Within r2SCAN, orthorhombic osmium oxide (OsO2) [Pbcn] is found to have a magnetic moment of 0.00 μB per atom.
Within r²SCAN, Reuss's bound at 300 K, orthorhombic silver zinc silicide (Ag6Zn2Si) [Imm2] is found to have a Reuss bulk modulus at 300 K by r2SCAN of 90.9 GPa.
hexagonal Sr-Pt-Bi compound SrPtBi [P-6m2] was studied in r²SCAN+rVV10, where its volume equals 27.5 Å³ per atom.
Within r2SCAN, triclinic Ag2CuGe4Li5Mg4Te16 [P1] is found to have a density of 4.54 g/cm³, an energy above competing phases of 12 meV/atom and a cohesive energy of 2.96 eV/atom.
tetragonal As4HgSi2Zn [I-4] was studied in HSEsol (remark: without LO-TO splitting), where its highest zone-center phonon equals 414 cm⁻¹.
trigonal Ca2F2Te [P-3m1] was studied in r2SCAN (remark: without LO-TO splitting), where its highest zone-center phonon equals 315 cm⁻¹.
Within r2SCAN, the (0001) face of rhombohedral calcium yttrium nitride (Ca2YN2) [R-3m] is found to have a work function of 3.65 eV.
monoclinic mercury zinc beryllium telluride (HgZn2Be7Te10) [C2] was studied in r²SCAN+rVV10, where its volume equals 24.7 Å³ per atom.